Calculated properties

orthorhombic Zr3GeO8 [Pmmm], +3% [010] uniaxial strain, lateral dimensions fixed
functional: DFT-PBE
hole effective mass (harmonic mean over directions): 2.192 m₀
ΔE vs. the undeformed cell: 11.73 meV per atom
uniaxial stress σ (positive in tension): 10.14 GPa

MgCdW2O8 [P2], +1.2% uniaxial strain along [001]
functional: DFT (r2SCAN)
remark: doubtful
hole effective mass (harmonic mean over directions): 2.289 m₀

trigonal ZnCdS2 [P3m1], (10-10) in-plane biaxial strain of +2.4%, no out-of-plane cell relaxation
functional: DFT (r2SCAN)
hole effective mass (harmonic mean over directions): 0.550 m₀
ΔE vs. the undeformed cell: 11.31 meV per atom
avg. in-plane stress (+ = tension): 3.423 GPa

monoclinic Ga2Al2P3As [Pm]
functional: DFT-PBEsol
hole effective mass (harmonic mean over directions): 0.297 m₀